1. Ni3Zn2P (space group R-3m): r2SCAN quadrupole coupling size (Zn) 15.1 MHz, highest NQR line (Zn) 4.53 MHz, field gradient Vzz (P) -4.31 ×10²¹ V/m², field gradient's asymmetry (P) 0.00
2. TaNb2Au2 (space group I4/mmm): r2SCAN quadrupole coupling size (Nb) 17.0 MHz, highest NQR line (Nb) 2.83 MHz
3. BaSc2Pt9 (space group R-3m): r2SCAN quadrupole coupling size (Sc) 0.393 MHz, highest NQR line (Sc) 0.084 MHz
4. ScMgAu4Al2 (space group R-3m): r2SCAN quadrupole coupling size (Mg) 0.243 MHz, highest NQR line (Mg) 0.073 MHz, field gradient Vzz (Al) 0.96 ×10²¹ V/m², field gradient's asymmetry (Al) 0.00, quadrupole coupling size (Al) 3.41 MHz, highest NQR line (Al) 1.02 MHz
5. Hf3RhIrCuAl3 (space group P-6): r2SCAN quadrupole coupling size (Al) 5.90 MHz, highest NQR line (Al) 1.58 MHz
6. TiCu2Al3 (space group Cmmm): r2SCAN quadrupole coupling size (Cu) 8.04 MHz, highest NQR line (Cu) 4.09 MHz
7. MgZr2TiN (space group P4/mmm): r2SCAN quadrupole coupling size (Zr) 49.9 MHz, highest NQR line (Zr) 14.9 MHz, field gradient Vzz (Ti) -10.1 ×10²¹ V/m², field gradient's asymmetry (Ti) 0.00, quadrupole coupling size (Ti) 60.2 MHz, highest NQR line (Ti) 12.9 MHz
8. MgCo5MnO12 (space group P1): r2SCAN+U+rVV10 quadrupole coupling size (Mn) 11.7 MHz, highest NQR line (Mn) 3.52 MHz
9. CrNbSe4 (space group P2/m): r2SCAN+rVV10 quadrupole coupling size (Nb) 45.6 MHz, highest NQR line (Nb) 7.47 MHz
10. ordered Hf0.25Zr0.75Se2 (space group R-3m): r2SCAN+rVV10 quadrupole coupling size (Zr) 8.63 MHz, highest NQR line (Zr) 2.58 MHz
11. BaCoTeO5 (space group C2/c): r2SCAN+U quadrupole coupling size (Co) 40.1 MHz, highest NQR line (Co) 8.58 MHz, field gradient Vzz (Te) 15.9 ×10²¹ V/m², field gradient's asymmetry (Te) 0.19
12. MnAu8Al2 (space group P-1): r2SCAN quadrupole coupling size (Al) 3.03 MHz, highest NQR line (Al) 0.832 MHz
13. CdC4N2H4Cl2 (space group C2/m): r2SCAN+rVV10 quadrupole coupling size (N) 4.07 MHz, highest NQR line (N) 3.54 MHz, field gradient Vzz (H) 2.75 ×10²¹ V/m², field gradient's asymmetry (H) 0.06, quadrupole coupling size (H) 0.190 MHz, highest NQR line (H) 0.145 MHz
14. Ba3CaTiWO9 (space group P6_3mc): r2SCAN quadrupole coupling size (Ti) 20.3 MHz, highest NQR line (Ti) 4.35 MHz, field gradient Vzz (W) 2.11 ×10²¹ V/m², field gradient's asymmetry (W) 0.00
15. Hf2Pd2Zn3 (space group C2/m): r2SCAN quadrupole coupling size (Pd) 73.1 MHz, highest NQR line (Pd) 19.8 MHz
16. CoIn2TeO8 (space group Cmmm): r2SCAN+U quadrupole coupling size (In) 58.3 MHz, highest NQR line (In) 9.60 MHz, field gradient Vzz (Te) 3.97 ×10²¹ V/m², field gradient's asymmetry (Te) 0.13
17. NaSr3UO6 (space group R-3c): r2SCAN+U quadrupole coupling size (Sr) 26.0 MHz, highest NQR line (Sr) 4.02 MHz, field gradient Vzz (O) -1.42 ×10²¹ V/m², field gradient's asymmetry (O) 0.41, quadrupole coupling size (O) 0.880 MHz, highest NQR line (O) 0.256 MHz
18. RbK2Rh3F12 (space group R-3m): r2SCAN quadrupole coupling size (K) 2.56 MHz, highest NQR line (K) 1.28 MHz, field gradient Vzz (Rh) -13.0 ×10²¹ V/m², field gradient's asymmetry (Rh) 0.04
19. MgGa2F6 (space group C2/c): r2SCAN quadrupole coupling size (Ga) 42.4 MHz, highest NQR line (Ga) 22.2 MHz
20. TaVAl2 (space group P4/mmm): r2SCAN quadrupole coupling size (V) 3.64 MHz, highest NQR line (V) 0.780 MHz, field gradient Vzz (Al) -2.37 ×10²¹ V/m², field gradient's asymmetry (Al) 0.36, quadrupole coupling size (Al) 8.39 MHz, highest NQR line (Al) 2.46 MHz
21. NiNb2O6 (space group P42/mnm): r2SCAN+U quadrupole coupling size (Nb) 22.7 MHz, highest NQR line (Nb) 3.53 MHz
22. NaAm3TaO6 (space group R-3c): r2SCAN quadrupole coupling size (Ta) 93.7 MHz, highest NQR line (Ta) 18.6 MHz, field gradient Vzz (O) -1.04 ×10²¹ V/m², field gradient's asymmetry (O) 0.67, quadrupole coupling size (O) 0.642 MHz, highest NQR line (O) 0.180 MHz
23. ordered Rb1.5K0.5CuSb (space group Pm): r2SCAN+rVV10 quadrupole coupling size (Cu) 44.5 MHz, highest NQR line (Cu) 22.3 MHz
24. Cs3CaNp3S8 (space group R-3m): r2SCAN+rVV10 quadrupole coupling size (Ca) 1.23 MHz, highest NQR line (Ca) 0.263 MHz